First-principles data

wurtzite AlN, silicon on the aluminum site (SiAl), ground-state configuration in each charge state | HSE (remark: a charge isn't stable at this strain; not checked against measurements) | CTL (+1/-1) referenced to the valence band edge, +2% in-plane biaxial strain on (001) 5.231 eV
alpha-quartz SiO2, fluorine–fluorine complex (FO–FO), ground-state configuration in each charge state | HSE (remark: the pair may not be bound; its two charges lie on unlike sites or axes; it may have changed its form; not checked against measurements) | CTL (+2/0) referenced to the valence band edge, +2% in-plane biaxial strain on (001) 3.229 eV